Computed values

[transition-state theory on r2SCAN+rVV10] amorphous SiO2 with 4.1 OH per nm², MoO2Cl2 adsorbed on a full inhibitor layer of methanesulfonic acid (bound by MeSO3H + OH* → CH3SO3* + H2O; 3.4 per nm²), 1.45 nm² cell, gas at 10 Pa (remark: not checked against measurements; one patch of a glass that a learned potential made; the slab has a lower form; with estimated vibrations): base-10 logarithm of the equilibrium fractional coverage of the intact adsorbate at 400 °C, without reactions = -8.6